We ran r2SCAN on r2SCAN+rVV10 geometries on a C atom (in C7H5CoO2; bonded to O and Co) of reacted CoCp(CO)2 (inserted into a surface Si-O bond) on dried amorphous SiO2, with strained, exposed Si and 1.4 free OH per nm² (coverage 0.69 per nm²) (remark: one small patch, and a learned potential made the glass; the surface is metastable, as it has a lower form; other products may be lower; less sure, as electrons probably drifted into a level that the hole pulls down) and found that its Bader charge of C with the core hole (hole charge included) is 0.39 e and its core-hole-induced increase in the adsorbate's Bader electron count (overestimates CT) is 0.31.
We ran r2SCAN on r2SCAN+rVV10 geometries on a C atom (in C3H7O; bonded to H, O and 2 C) of reacted acetone (turned into C3H7O (with H from the slab, on Si)) on Si(100)-(2×1), with one OH and one H on each dimer, and every OH on the same side of the row (coverage 0.85 per nm²) (remark: other products may be lower) and found that its Bader atomic charge q(C) in the electronic ground state is 0.51 e, its Bader charge of C with the core hole (hole charge included) is -0.58 e and its core-hole-induced increase in the adsorbate's Bader electron count (overestimates CT) is 0.17.
We ran r2SCAN on r2SCAN+rVV10 geometries on a C atom (bonded to 2 H and C, and to Ir of the surface; one of 2 alike) of intact adsorbed C2H4 on pristine Ir(111) (coverage = 0.98/nm2) and found that its Bader atomic charge q(C) in the electronic ground state is -0.10 e, its Bader charge of C with the core hole (hole charge included) is -1.10 e and its core-hole-induced increase in the adsorbate's Bader electron count (overestimates CT) is 0.81.
We ran r2SCAN on r2SCAN+rVV10 geometries on a C atom (bonded to 3 H and C) of intact adsorbed EtI on pristine Ru(0001) (coverage = 0.99/nm2) (remark: at best metastable, as a reacted form is lower) and found that its Bader atomic charge q(C) in the electronic ground state is -0.04 e, its Bader charge of C with the core hole (hole charge included) is -1.13 e and its core-hole-induced increase in the adsorbate's Bader electron count (overestimates CT) is 0.56.
We ran r2SCAN on r2SCAN+rVV10 geometries on a C atom (in a molecule with no bond to the surface; bonded to 3 F and C; one of 2 alike) of intact adsorbed hexafluoroacetylacetone (enol) on hydroxylated α-Al2O3(0001) surface with 15.3 bridging OH groups per nm² (coverage = 0.73/nm2) (remark: at best metastable, as a reacted form is lower) and found that its Bader atomic charge q(C) in the electronic ground state is 1.87 e and its peak-to-peak variation of the initial-state carbon 1s shift among like atoms is 0.31 eV.
When a C atom (in C3H9HfNO; bonded to 3 H and C) of the adsorbed product of the step (O)2Hf(NEtMe)2* + H2O → (O)2Hf(NEtMe)(OH)* + HNEtMe (earlier: Hf(NEtMe)4 binds at O-H and loses NEtMe as HNEtMe, then the grafted group loses NEtMe as HNEtMe to another O-H) on surface-hydroxylated m-HfO2(-111) (2.3 OH_t and 2.3 OH_br per nm²) (coverage = 0.76/nm2) is calculated with r2SCAN on r2SCAN+rVV10 geometries (remark: the product may have lower forms), the Bader atomic charge q(C) in the electronic ground state is -0.05 e, the Bader charge of C with the core hole (hole charge included) is -1.14 e and the core-hole-induced increase in the adsorbate's Bader electron count (overestimates CT) is 0.14.
When a C atom (bonded to 3 H and N; one of 8 alike) of intact adsorbed Sn(NMe2)4 on Mo(110), with half a layer of O in threefold hollows (2×1) (coverage 0.89 per nm²) is calculated with r2SCAN on r2SCAN+rVV10 geometries, the Bader atomic charge q(C) in the electronic ground state is 0.39 e and the peak-to-peak variation of the initial-state carbon 1s shift among like atoms is 0.65 eV.